{"compound": "monoclinic Rb2Tl2PdO6", "space_group": "C2/m", "system": "temp. 600 K", "method": "r2SCAN", "κ_L [W/m-K]": 1.4, "phonon thermal conductivity of the isotopically pure crystal [W/m-K]": 1.4, "κ_L at 100 nm grain size [W/m-K]": 1.2, "lattice contribution to the thermal diffusivity [mm²/s]": 0.62, "volumetric heat capacity at constant volume [MJ/(m³ K)]": 2.34, "heat-capacity-weighted phonon–phonon linewidth in per cent of frequency": 5.2}
{"compound": "monoclinic CuNb3O8", "space_group": "P21/c", "system": "temp. 300 K", "method": "r2SCAN", "κ_L [W/m-K]": 2.0, "phonon thermal conductivity of the isotopically pure crystal [W/m-K]": 2.0, "κ_L at 100 nm grain size [W/m-K]": 1.7, "lattice contribution to the thermal diffusivity [mm²/s]": 0.72, "volumetric heat capacity at constant volume [MJ/(m³ K)]": 2.76, "heat-capacity-weighted phonon–phonon linewidth in per cent of frequency": 4.0}
{"compound": "orthorhombic SrP8N14", "space_group": "Cmcm", "system": "temp. 600 K", "method": "r2SCAN", "lattice thermal conductivity along the a axis [W/m-K]": 11, "b-direction phonon thermal conductivity k_ph [W/m-K]": 13, "κ_L along c [W/m-K]": 2.9}
{"compound": "La2FeGaO6", "space_group": "P21/c", "system": "at 600 K", "method": "r2SCAN+U", "κ_L [W/m-K]": 2.6, "phonon thermal conductivity of the isotopically pure crystal [W/m-K]": 2.6, "κ_L at 100 nm grain size [W/m-K]": 2.2, "lattice contribution to the thermal diffusivity [mm²/s]": 0.81, "volumetric heat capacity at constant volume [MJ/(m³ K)]": 3.25, "heat-capacity-weighted phonon–phonon linewidth in per cent of frequency": 6.9}
{"compound": "orthorhombic Er3O2F5", "space_group": "Pnma", "system": "temp. 300 K", "method": "r2SCAN", "lattice thermal conductivity along the a axis [W/m-K]": 3.2, "b-direction phonon thermal conductivity k_ph [W/m-K]": 2.0, "κ_L along c [W/m-K]": 2.8}
{"compound": "monoclinic Ba2YF7", "space_group": "P21/c", "system": "temp. 300 K", "method": "r2SCAN", "lattice thermal conductivity along the a axis [W/m-K]": 1.3, "b-direction phonon thermal conductivity k_ph [W/m-K]": 1.3, "κ_L along c [W/m-K]": 1.4}
{"compound": "double perovskite Ca2InOsO6", "system": "temp. 600 K", "method": "r2SCAN", "lattice thermal conductivity along the a axis [W/m-K]": 2.8, "b-direction phonon thermal conductivity k_ph [W/m-K]": 2.9, "κ_L along c [W/m-K]": 2.9}
{"compound": "tetragonal ScTaSi2O8", "space_group": "I-4m2", "system": "temp. 600 K", "method": "r2SCAN", "κ_L [W/m-K]": 7.5, "phonon thermal conductivity of the isotopically pure crystal [W/m-K]": 7.5, "κ_L at 100 nm grain size [W/m-K]": 5.6, "lattice contribution to the thermal diffusivity [mm²/s]": 2.1, "volumetric heat capacity at constant volume [MJ/(m³ K)]": 3.49, "heat-capacity-weighted phonon–phonon linewidth in per cent of frequency": 2.2}
{"compound": "tetragonal LiZnPSe4", "space_group": "I-4", "system": "temp. 600 K", "method": "r2SCAN+rVV10", "lattice thermal conductivity along the a axis [W/m-K]": 1.1, "b-direction phonon thermal conductivity k_ph [W/m-K]": 1.1, "κ_L along c [W/m-K]": 1.4}
{"compound": "SrAgSeF", "space_group": "P4/nmm", "system": "at 300 K", "method": "r2SCAN", "κ_L [W/m-K]": 1.2, "phonon thermal conductivity of the isotopically pure crystal [W/m-K]": 1.2, "κ_L at 100 nm grain size [W/m-K]": 1.1, "lattice contribution to the thermal diffusivity [mm²/s]": 0.60, "volumetric heat capacity at constant volume [MJ/(m³ K)]": 1.96, "heat-capacity-weighted phonon–phonon linewidth in per cent of frequency": 6.8}
{"compound": "triclinic MnMo2O8", "space_group": "P-1", "system": "temp. 300 K", "method": "r2SCAN+U+rVV10", "κ_L [W/m-K]": 9.0, "phonon thermal conductivity of the isotopically pure crystal [W/m-K]": 9.1, "κ_L at 100 nm grain size [W/m-K]": 5.6, "lattice contribution to the thermal diffusivity [mm²/s]": 3.8, "volumetric heat capacity at constant volume [MJ/(m³ K)]": 2.33, "heat-capacity-weighted phonon–phonon linewidth in per cent of frequency": 1.4}
{"compound": "SrAl2C2", "space_group": "P-3m1", "system": "at 300 K", "method": "r2SCAN", "κ_L [W/m-K]": 20, "phonon thermal conductivity of the isotopically pure crystal [W/m-K]": 20, "κ_L at 100 nm grain size [W/m-K]": 11, "lattice contribution to the thermal diffusivity [mm²/s]": 9.2, "volumetric heat capacity at constant volume [MJ/(m³ K)]": 2.19, "heat-capacity-weighted phonon–phonon linewidth in per cent of frequency": 0.91}
{"compound": "orthorhombic BaZnCl4", "space_group": "Pbcn", "system": "temp. 300 K", "method": "r2SCAN+rVV10", "κ_L [W/m-K]": 0.68, "phonon thermal conductivity of the isotopically pure crystal [W/m-K]": 0.68, "κ_L at 100 nm grain size [W/m-K]": 0.60, "lattice contribution to the thermal diffusivity [mm²/s]": 0.48, "volumetric heat capacity at constant volume [MJ/(m³ K)]": 1.41, "heat-capacity-weighted phonon–phonon linewidth in per cent of frequency": 5.1}
{"compound": "Ir2S3", "space_group": "R-3c", "system": "at 600 K", "method": "r2SCAN", "lattice thermal conductivity along the a axis [W/m-K]": 14, "b-direction phonon thermal conductivity k_ph [W/m-K]": 14, "κ_L along c [W/m-K]": 15}
{"compound": "rhombohedral Zn2AlCr3Se8", "space_group": "R-3m", "system": "temp. 600 K", "method": "r2SCAN", "lattice thermal conductivity along the a axis [W/m-K]": 5.5, "b-direction phonon thermal conductivity k_ph [W/m-K]": 5.5, "κ_L along c [W/m-K]": 5.3}
{"compound": "tetragonal BaMn2Sb2", "space_group": "I4/mmm", "system": "temp. 300 K", "method": "r2SCAN+rVV10", "lattice thermal conductivity along the a axis [W/m-K]": 3.2, "b-direction phonon thermal conductivity k_ph [W/m-K]": 3.2, "κ_L along c [W/m-K]": 1.7}